Calculated properties

Sc6PtP2Se3 (P-1), neutral platinum-on-phosphorus antisite defect, 36-atom supercell, elemental reference states by HSE06 hybrid DFT (remark: doubtful: it includes the strain energy of another functional's geometry) => E_form 1.18 eV
ZrTiSiGe (Pm), neutral Ti vacancy (7-fold site), 32-atom cell, from the pure elements by GGA-PBEsol => E_form 2.73 eV
K2Mn3S4 (P2/c), neutral H interstitial, 36-atom cell, from the pure elements by TM (remark: not the ground state; doubtful: it includes the strain energy of another functional's geometry) => E_form 0.27 eV
TiSiO4 (P-421m), neutral titanium-on-silicon antisite defect, 48-atom supercell, elemental reference states by r2SCAN+rVV10 => E_form -1.37 eV
Zn3GaAlN4 (Cc), neutral nitrogen vacancy (site 1 of 4), 36-atom supercell, elemental reference states by r2SCAN+rVV10 => E_form 2.79 eV
Ti2CSi MAX phase, neutral interstitial carbon, 32-atom supercell, elemental reference states by AM05 (remark: doubtful: it includes the strain energy of another functional's geometry) => E_form 0.81 eV
La2ScGe2 (P4/mbm), neutral La interstitial, 30-atom cell, from the pure elements by GGA-PBEsol => E_form 2.74 eV
FeCoHfSi2 (I-4m2), neutral Co-on-Fe antisite, 25-atom cell, from the pure elements by N12 (remark: doubtful: it includes the strain energy of another functional's geometry) => E_form -0.25 eV